We ran HSE06 on an O vacancy with added H and F near the interface of amorphous SiO2 on amorphous InGaZnO4 (1.2 Å into the amorphous InGaZnO4 from interface 2) (remark: one site in one model; shallow levels aren't counted) and found that its charge state stable throughout the band gap of amorphous InGaZnO4 is 2 e.
When gaseous MgCl(OiPr) (name: chloro(isopropoxo)magnesium) is calculated with binary-encounter-Bethe (BEB) theory on G0W0 levels//ωB97X-D3(BJ) (remark: not checked against measurements), the k_ion (Maxwellian electrons, kBT = 2 eV) is 3.6e-16 m³/s, the k_ion (Maxwellian electrons, kBT = 3 eV) is 3.2e-15 m³/s, the k_ion (Maxwellian electrons, kBT = 5 eV) is 2.2e-14 m³/s and the k_ion (Maxwellian electrons, kBT = 10 eV) is 1.2e-13 m³/s.
We ran HSE06 on V_Ga + H near the Al2SiO5/GaN(0001) interface (depth 3.5 Å in the GaN, Ga-polar (0001) face against Al2SiO5, interface 1) (remark: one site in one model; shallow levels aren't counted; the defect moves or rebonds away from this site; includes a wider rearrangement of the stack; a more oxidized form may be more stable) and found that its equilibrium charge state with EF = E_VBM of GaN is 4 e and its equilibrium charge state with EF at the conduction band edge of GaN is -2 e.
When an ordered monolayer of the phosphonic acid C8H19O3P (R-PO(OH)2 → RPO3* + H2, R = octyl) on clean Pt(111) single-crystal surface (5 × 10¹⁴ molecules/cm², 1 per cell) is calculated with rev-vdW-DF2 (remark: this kind of calculation missed its lab check; such tilts were far too large), the polar angle of the tail axis measured from the substrate normal is 34 °.
When Ge on Al's site next to Hf on Al's site in wurtzite AlN (space group P63mc) (charge -1, spin 1/2, about Cs symmetry, nucleus: Al with 4 N at 1.86 to 1.90 Å, 3.33 Å from the atom with the most spin, mean of 2 alike) is calculated with PBEsol on HSE06 geometries (remark: the sign means little, as η is near 1), the aluminum-27 nuclear quadrupole coupling eQV_zz/h is 1.84 MHz.
We ran HSE06 on r2SCAN geometries on a Zn atom (bonded to 5 O; 3.89 Å from the defect) at interstitial H (charge +1; as a hydroxyl; nearest metals Ga at 2.6 Å, In at 2.7 Å, In at 2.7 Å, Ga at 3.0 Å and Zn at 3.4 Å) in InGaZnO4 (amorphous) (remark: such values missed their lab check; a learned potential made the glass; includes a lasting rearrangement of the glass) and found that its ⁶⁷Zn quadrupole coupling constant (C_Q) is 20.8 MHz.
When Pca2₁ HfO2 with 6.25% Y on cation sites and 3.12% H on anion sites (stress-free cell, one SQS of composition Hf30Y2O62H2, uniform +P to -P reversal, polar ↔ spacer layers) is calculated with r2SCAN+rVV10 (remark: this method missed its lab check; another path to the same state is lower; real films switch at far lower fields), the intrinsic coercive field from the maximum slope of the switching path, forward is 17.9 MV/cm and the ideal coercive field from the steepest point of the switching energy profile, backward is 14.3 MV/cm.
When gaseous AlCl2(AsH3) (name: (arsine)dichloroaluminium) is calculated with G0W0@ωB97X-D3(BJ)//ωB97X-D3(BJ) (remark: not checked against measurements), the binding energy of occupied level 1, counted from the highest, with levels of like energy grouped is 7.7 eV, the binding energy of occupied level 2, counted from the highest, with levels of like energy grouped is 11.0 eV, the binding energy of occupied level 3, counted from the highest, with levels of like energy grouped is 11.2 eV, the binding energy of occupied level 4, counted from the highest, with levels of like energy grouped is 11.5 eV, the binding energy of occupied level 5, counted from the highest, with levels of like energy grouped is 11.9 eV and the binding energy of occupied level 6, counted from the highest, with levels of like energy grouped is 12.7 eV.
When gaseous TaCl4(NiPr2) (name: tetrachloro(diisopropylamido)tantalum) is calculated with ωB97M-V//ωB97X-D3(BJ), the N 2p component of the MO emptied upon vertical ionization is 51 %, the Cl 3p component of the MO emptied upon vertical ionization is 22 %, the C 2p component of the MO emptied upon vertical ionization is 15 %, the Ta 5d component of the MO emptied upon vertical ionization is 8 % and the RMS radius of the vertically ionized orbital is 2.1 Å.
We ran HSE06 on V_O near an interface of HfO2/SiO2/Si(001) (second SiO2/HfO2 interface (3), 0.1 Å into the amorphous SiO2, at a site bonded to 3 Hf) (remark: one site in one model; this method missed its lab check) and found that its isotropic Hf-177 hyperfine coupling constant of the atom with the largest spin density, charge state +1 is 504.6 MHz.
We ran harmonic transition-state theory on r2SCAN+rVV10//rev-vdW-DF2 on the reaction SiH3Cl* → SiH2Cl* + H* on Ni-terminated δ-Ni2Si(100) (axes b < a < c) precovered with 2.9 PF3 per nm² (1.05 nm² cell) (remark: the same calculation in rev-vdW-DF2 missed its lab check on clean surfaces' barriers; an adsorbed state may be short-lived; it may split as it lands) and found that its log10(k1/s⁻¹), forward step, T = 200 °C is 13.0, its log10(k1/s⁻¹), forward step, T = 300 °C is 13.1 and its log10(k1/s⁻¹), forward step, T = 400 °C is 13.1.
When HfCp(NMe2)3 adsorbed on bare β-Si3N4(0001) (coverage 0.67 per nm², reacted: split into HfC11H22N3 (on N and Si) and H (on N), 1 C-H bond opened) is calculated with ωB97M-V//r2SCAN+rVV10 (remark: not checked against measurements; the surface is metastable, as it has a lower form; other products may be lower), the reactive adsorption energy relative to the gas-phase molecule (negative = exothermic) is -6.60 eV.